Computed values

[r2SCAN meta-GGA] CsScTe2 (space group I-42d): magnetic moment = 0.00 μB/atom
[r2SCAN meta-GGA] hexagonal rubidium barium lutetium fluoride RbBaLuF6 (space group P-6): magnetic moment = 0.00 μB/atom
[r²SCAN+rVV10] orthorhombic INTa (space group Pmmn): magnetic moment = 0.00 μB/atom
[r²SCAN+D4] orthorhombic Cl6NS2Sb (space group Immm): magnetic moment = 0.00 μB/atom
[r²SCAN+rVV10] monoclinic intermetallic Ni2Rh4Hg7Pb5 (space group Cm): magnetic moment = 0.00 μB/atom
[r2SCAN meta-GGA] orthorhombic cobalt dioxide (CoO2) (space group Pnnm): magnetic moment = 0.33 μB/atom
[r²SCAN+rVV10] orthorhombic ZIS (ZnIn2S4) (space group Cmc21): magnetic moment = 0.00 μB/atom
[r2SCAN meta-GGA] hexagonal intermetallic Li3Tc3Ir4Pd2 (space group P-6m2): magnetic moment = 0.00 μB/atom
[r²SCAN+D4] La2CI2 (space group R-3m): magnetic moment = 0.00 μB/atom
[r2SCAN meta-GGA] cubic manganese chromium sulfide MnCr4S8 (space group F-43m): magnetic moment = 1.15 μB/atom
[r2SCAN meta-GGA] TlCuMnTe2 (space group Cc): magnetic moment = 0.00 μB/atom
[r2SCAN meta-GGA] V2Mn2FeB2 (space group Pmmn): magnetic moment = 0.00 μB/atom
[r²SCAN+U] monoclinic rubidium molybdenum chloride RbMoCl6 (space group Cm) (remark: the magnetic order is undecided): magnetic moment = 0.00 μB/atom
[r2SCAN meta-GGA] tetragonal protactinium nickel phosphide PaNiP (space group I41md): magnetic moment = 0.00 μB/atom
[r2SCAN meta-GGA] tetragonal EuGeH2O4 (space group I-42d) (remark: the magnetic order is undecided): magnetic moment = 0.88 μB/atom
[r²SCAN+rVV10] tetragonal BaCoCuO5Y (space group P4mm): magnetic moment = 0.00 μB/atom